Calculated properties

wurtzite GaN (P63mc, no. 186), calcium atom occupying a gallium lattice site neighboring a calcium atom occupying a gallium lattice site, in its lowest form at each charge
functional: r²SCAN
remark: not checked against measurements
charge-state -1 relaxation volume, Fermi level pinned to the valence band edge: 21.9 Å^3
relaxation volume of the defect with charge -1, electron chemical potential at the CBM: 16.2 Å^3
dΔE_f/dε for (001) in-plane biaxial strain (positive in tension), q = -1, εF = 0 at the VBM: -488 meV/%
strain sensitivity of the defect formation energy under [100] uniaxial tensile stress, signed minimum over orientations (q = -1, Fermi level at VBM): -167 meV/%
upper limit over orientations of the formation energy vs. tensile strain slope, uniaxial stress along [100], charge -1, Fermi energy at the valence band edge: -164 meV/%

zinc blende AlAs, silicon atom occupying an aluminum lattice site neighboring an aluminum vacancy defect, in its lowest form at each charge
functional: HSE
remark: not checked against measurements
charge-state -2 relaxation volume, Fermi level pinned to the valence band edge: -16.0 Å^3
relaxation volume of the defect with charge -2, electron chemical potential at the CBM: -9.2 Å^3
lowest (most negative or least positive) strain derivative of the formation energy among defect orientations, (001) biaxial tension, charge state -2, Fermi level at the valence band maximum: 67 meV/%
max. slope of formation energy vs. (001) biaxial tensile strain across orientational variants of the defect, q = -2, EF = VBM: 86 meV/%
strain sensitivity of the defect formation energy under [110] uniaxial tensile stress, signed minimum over orientations (q = -2, Fermi level at VBM): 28 meV/%
upper limit over orientations of the formation energy vs. tensile strain slope, uniaxial stress along [110], charge -2, Fermi energy at the valence band edge: 43 meV/%

sinoite (Si2N2O), nitrogen antisite on the oxygen site neighboring a nitrogen antisite on the oxygen site, in its lowest form at each charge
functional: r²SCAN
remark: not checked against measurements
charge-state +1 relaxation volume, Fermi level pinned to the valence band edge: 9.0 Å^3
relaxation volume of the defect with charge +1, electron chemical potential at the CBM: 19.6 Å^3

cubic Y2O3 (Ia-3), Si on Y's site next to Zr on Y's site, in its lowest form at each charge
functional: DD-r2SCAN
remark: the pair may not be bound; not checked against measurements
charge-state +2 relaxation volume, Fermi level pinned to the valence band edge: -19.1 Å^3
relaxation volume of the defect with charge +2, electron chemical potential at the CBM: -9.7 Å^3
lowest (most negative or least positive) strain derivative of the formation energy among defect orientations, (001) biaxial tension, charge state +2, Fermi level at the valence band maximum: 138 meV/%
max. slope of formation energy vs. (001) biaxial tensile strain across orientational variants of the defect, q = +2, EF = VBM: 211 meV/%
strain sensitivity of the defect formation energy under [110] uniaxial tensile stress, signed minimum over orientations (q = +2, Fermi level at VBM): 24 meV/%
upper limit over orientations of the formation energy vs. tensile strain slope, uniaxial stress along [110], charge +2, Fermi energy at the valence band edge: 100 meV/%

4H-SiC (P63mc), Sc on Si's site next to Si on C's site, in its lowest form at each charge
functional: r²SCAN
remark: not checked against measurements
charge-state +1 relaxation volume, Fermi level pinned to the valence band edge: 18.1 Å^3
relaxation volume of the defect with charge +1, electron chemical potential at the CBM: 18.5 Å^3
dΔE_f/dε for (001) in-plane biaxial strain (positive in tension), q = +1, εF = 0 at the VBM: -434 meV/%
strain sensitivity of the defect formation energy under [100] uniaxial tensile stress, signed minimum over orientations (q = +1, Fermi level at VBM): -292 meV/%
upper limit over orientations of the formation energy vs. tensile strain slope, uniaxial stress along [100], charge +1, Fermi energy at the valence band edge: -40 meV/%

cubic GaAs, silicon atom occupying a gallium lattice site neighboring a zinc atom occupying a gallium lattice site, in its lowest form at each charge
functional: r²SCAN
V_rel (q = 0): -4.3 Å^3
minimum dE_f/dε over defect orientations for biaxial tensile strain in the (001) plane, charge state 0: 20 meV/%
max. slope of formation energy vs. (001) biaxial tensile strain across orientational variants of the defect, charge 0: 24 meV/%
rate of change of the formation energy with uniaxial-stress tensile strain along [110], q = 0, lowest value over orientations: 9 meV/%
maximum ∂E_form/∂ε over orientations, uniaxial tension along [110] with lateral relaxation, charge state 0: 12 meV/%

C (Fd-3m, no. 227), aluminum on a lattice site neighboring magnesium on a lattice site, in its lowest form at each charge
functional: HSE
V_rel (q = 0): 16.2 Å^3
minimum dE_f/dε over defect orientations for biaxial tensile strain in the (001) plane, charge state 0: -879 meV/%
max. slope of formation energy vs. (001) biaxial tensile strain across orientational variants of the defect, charge 0: -818 meV/%
rate of change of the formation energy with uniaxial-stress tensile strain along [110], q = 0, lowest value over orientations: -602 meV/%
maximum ∂E_form/∂ε over orientations, uniaxial tension along [110] with lateral relaxation, charge state 0: -268 meV/%

Si-I, antimony on a lattice site neighboring selenium on a lattice site, in its lowest form at each charge
functional: r²SCAN
remark: the pair may not be bound
charge-state +2 relaxation volume, Fermi level pinned to the valence band edge: 18.6 Å^3
relaxation volume of the defect with charge +2, electron chemical potential at the CBM: 13.0 Å^3
dΔE_f/dε for (001) in-plane biaxial strain (positive in tension), q = +2, εF = 0 at the VBM: -142 meV/%
strain sensitivity of the defect formation energy under [110] uniaxial tensile stress, signed minimum over orientations (q = +2, Fermi level at VBM): -92 meV/%
upper limit over orientations of the formation energy vs. tensile strain slope, uniaxial stress along [110], charge +2, Fermi energy at the valence band edge: -42 meV/%

cassiterite (SnO2), cobalt at an interstitial site, in the lowest form on its migration path
functional: r²SCAN
remark: not checked against measurements
charge-state +3 relaxation volume, Fermi level pinned to the valence band edge: 6.7 Å^3
relaxation volume of the defect with charge +3, electron chemical potential at the CBM: 32.4 Å^3

θ-Al2O3 (C2/m), N on O's site next to Si on Al's site, in its lowest form at each charge
functional: DD-r2SCAN
remark: not checked against measurements
charge-state +1 relaxation volume, Fermi level pinned to the valence band edge: 0.5 Å^3
relaxation volume of the defect with charge +1, electron chemical potential at the CBM: 7.7 Å^3

rutile GeO2 (P42/mnm), Sb on Ge's site next to a vacancy of Ge, in its lowest form at each charge
functional: r²SCAN
remark: not checked against measurements
charge-state -3 relaxation volume, Fermi level pinned to the valence band edge: 13.7 Å^3
relaxation volume of the defect with charge -3, electron chemical potential at the CBM: -11.0 Å^3
dΔE_f/dε for (001) in-plane biaxial strain (positive in tension), q = -3, εF = 0 at the VBM: -353 meV/%
strain derivative of the defect formation energy under uniaxial tension along [100], charge state -3, Fermi level at the VBM: -93 meV/%

BN (F-43m), Be on B's site next to a vacancy of B, in the lowest form on its migration path
functional: HSE
remark: the pair may not be bound; not checked against measurements
charge-state -4 relaxation volume, Fermi level pinned to the valence band edge: 7.3 Å^3
relaxation volume of the defect with charge -4, electron chemical potential at the CBM: 5.2 Å^3